Task: estimate the PBEsol on HSE06 geometries result for Ga on Si's site next to interstitial Cu in α-quartz SiO2 (P3221) (charge +1, spin 1/2, about C1 symmetry, nucleus: Cu with 4 O at 1.85 to 2.37 Å, part of the defect and with the most spin) (remark: transition-metal guests' couplings missed their lab check; much of the isotropic part may be the PAW potential's error; the orbital term is left out, and may be large).
Answer: isotropic hyperfine coupling constant a_iso for ⁶³Cu 13.2 MHz